Calculated properties

r2SCAN+rVV10 with HSE06 band edges gives cubic strontium fluoride (110) on tetragonal copper indium diselenide (110) an Ev(film) - Ev(substrate) of -4.61 eV and an Ec(film) - Ec(substrate) of 3.72 eV.